non-crystalline InGaZnO4, In atom (bonded to 6 O; 3.66 Å from the defect) at an O vacancy holding one H (charge +1; as H on metal; the missing O was bonded to 1 In, 2 Ga and 1 Zn; nearest metals Ga at 1.8 Å, Zn at 2.1 Å, In at 2.3 Å, Ga at 2.3 Å and Ga at 3.4 Å)
functional: HSE06 on r2SCAN geometries
remark: such values missed their lab check, which had only other elements; a learned potential made the glass
C_Q(¹¹⁵In): 215 MHz